Calculated properties

r2SCAN on r2SCAN+rVV10 geometries gives a surface Zr atom (bonded to 6 O, and to N of the adsorbate; 1.5 Å below the adsorbate-free surface's top heavy atom; one of 2 alike) beside the adsorbed product of the step O-Zr(NMe2)3* + O3 → O-Zr(NMe2)2(NMeCH2-OOOH)* (earlier: Zr(NMe2)4 binds at O-H and loses NMe2 as HNMe2) on monoclinic ZrO2(-111) hydroxylated to 4.5 bridged OH groups/nm² (adsorbed at an areal density of 0.75/nm²) (remark: the product may have lower forms) a Bader charge of Zr (ground state) of 2.65 e, a Bader charge of Zr (with the core hole, counting its charge) of 2.68 e and a range of the initial-state Zr 3d5/2 shifts over the like atoms (highest less lowest) of 0.26 eV.